First-principles data

compound & space group & case & functional & remark & result \\
\hline
α-quartz silica & P3$_{2}$21 & P substituting for Si next to an O interstitial (P$_\text{Si}$–O$_\text{i}$), charge +1, atom: O with 1 O at 1.47 Å and 1 P at 1.58 Å, part of the defect & DFT (r2SCAN) & - & ground-state partial charge on oxygen from Bader analysis -0.82 e; Bader charge difference Δq of O (defective minus pristine crystal) 0.80 e \\
hydroxylated monoclinic HfO2(-111), with 2.3 terminal OH and 2.3 bridging OH per nm² & - & O atom (bonded to C, and to Hf of the surface) of intact adsorbed CF3COOH, coverage 0.76 per nm² & r²SCAN on r²SCAN+rVV10 geometries & at best metastable, as a reacted form is lower; a bond of the surface opens & Bader effective charge of oxygen in the ground state -1.26 e; atoms-in-molecules (AIM) charge on O with the core vacancy present and its charge counted -0.72 e; extra electrons in the adsorbate's Bader volumes with the core hole relative to the ground state (overestimate of charge transfer) 0.32 \\
corundum (alumina) & - & Si substituting for Al next to an O interstitial (Si$_\text{Al}$–O$_\text{i}$), charge +1 & DFT (r2SCAN) & - & Bader partial charge q on one oxygen atom lying 2.5 Å from the defect center -1.67 e; Bader partial charge q on one aluminum atom lying 2.8 Å from the defect center 2.51 e; Bader partial charge q on one aluminum atom lying 2.9 Å from the defect center 2.52 e; Bader partial charge q on one oxygen atom lying 2.9 Å from the defect center -1.67 e; mean Bader charge on 2 O atoms at 3.0 Å from the defect centre -1.67 e; mean Bader charge on 3 Al atoms at 3.2 Å from the defect centre 2.51 e \\